Calculations on N4Ta3W (P-3m1) with PET-OMAD-S (machine-learned potential) (remark: without LO-TO splitting) yield an ω_max(Γ) of 600 cm-1.
With GGA-PBEsol, we obtain for D022 Al3Ta (remark: doubtful: differences from other cells or methods may come from unequal k-meshes, smearings or other settings; without LO-TO splitting) an ω_max(Γ) of 360 cm-1.
Calculations on rhombohedral BiAlO3 (R3c) with PBE+D3(BJ) (remark: without LO-TO splitting) yield an ω_max(Γ) of 720 cm-1.
Calculations on Li2MgTl (Fm-3m) with GGA-PBE (remark: without LO-TO splitting) yield an ω_max(Γ) of 306 cm-1.